Computed values

Formula & Space group & Theory & Formation energy [eV/atom] \\
\hline
Ca₂Pd₃ & Immm & DFT-PBEsol & -0.64 \\
Pb₃Sn₃S₄Se₂ & P3m1 & DFT (LDA) & -0.52 \\